Simulation summary

EtOH adsorbed on amorphous SiO2 with 4.1 OH per nm², molecular adsorption, coverage 0.69 nm⁻²; RPA@PBEsol//r²SCAN+rVV10 (remark: the same calculation in CCSD(T)-corrected RPA+rSE missed its lab check; one small patch, and a learned potential made the glass; the surface is metastable, as it has a lower form); energy of adsorption, negative when adsorption is favorable: -0.80 eV
Al (Fm-3m), pair of substitutional silicon (replacing aluminum) and interstitial hydrogen atoms, 108-site cell, 1.91 Å separation, no common host neighbours, H with 3 Al neighbours; r2SCAN; relaxation volume change ΔV_rel on pairing: 0.7 Å³; maximum host-atom displacement: 0.10 Å; Bader charge on Si: -1.66 e; nearest Si–Al separation: 2.64 Å; off-centre shift of silicon relative to its lattice site: 0.28 Å; Bader charge on H: -1.02 e
α-Ti (P6₃/mmc); r²SCAN + Boltzmann transport (remark: the lattice has imaginary phonons at 295 K in one or more functionals; the mean free path is too short for Boltzmann transport to be reliable); electrical resistivity due to phonon scattering at 673 K, current along a: 110 uOhm cm; c-axis phonon-limited resistivity at 673 K: 106 uOhm cm; orientationally averaged phonon-limited resistivity at 673 K: 109 uOhm cm
gas-phase reaction Zr(NMe2)(OMe)3 → Zr(OMe)3 + NMe2; a collision-limit estimate on PBE0-D3(BJ) (remark: not checked against measurements); maximum possible log10 k∞ at 200 °C, k∞ in s⁻¹: -17.7; maximum possible log10 k∞ at 300 °C, k∞ in s⁻¹: -11.1; maximum possible log10 k∞ at 400 °C, k∞ in s⁻¹: -6.5
β-Si₃N₄, pair made of a silicon monovacancy and a hydrogen interstitial, charge -3, Cs symmetry, further mode above the host's phonon bands: the only one, largest on an N with 2 Si as neighbours; r2SCAN; vibrational frequency in the harmonic approximation: 1284 cm-1
non-crystalline In–Ga–Zn oxide with [In]:[Ga]:[Zn] = 3:1:2, O atom (bonded to 2 In and 1 Ga at 1.83 to 2.28 Å), melt-quench model no. 7, without defects; r²SCAN with semicore states (remark: such values missed their lab check; a learned potential made the glass); ¹⁷O quadrupolar coupling constant C_Q: 4.80 MHz
shorted MIM capacitor with a wurtzite GaN(0001) dielectric and Cr(110) electrodes, 8 cation planes thick, bcc Cr strained to fit the film, single domain, planes counted from the interface that the polarization points away from; r²SCAN+rVV10 (remark: not checked against measurements; an interface reacted); plane-resolved DOS at E = E_F in cation plane no. 1: 0.055 per eV per cation; plane-resolved DOS at E = E_F in cation plane no. 2: 0.0041 per eV per cation; plane-resolved DOS at E = E_F in cation plane no. 3: 0.00073 per eV per cation; plane-resolved DOS at E = E_F in cation plane no. 4: 0.00018 per eV per cation; plane-resolved DOS at E = E_F in cation plane no. 5: 0.00032 per eV per cation; plane-resolved DOS at E = E_F in cation plane no. 6: 0.0022 per eV per cation
Si₃₂C₁₆O₄₈H₃₂ supercell representing OSG (SiCOH) with one CH₂ bridge per three oxygen bridges, reaction Si-C + H2 → Si-H + H-C of one molecule with one Si-C bond, a single typical 1.86 Å bond between the attacked Si (bound to 2 O, 2 C) and the leaving C (bound to 2 H, 2 Si, angles to the bond 107°, 110°, 115°); r²SCAN on r²SCAN+rVV10 geometries (remark: the same calculation in r2SCAN+rVV10 missed its lab check on reaction energies; the glass is a bond-switching model); ΔE_r with respect to the isolated gas molecule and the empty glass host (exothermic if < 0): 0.95 eV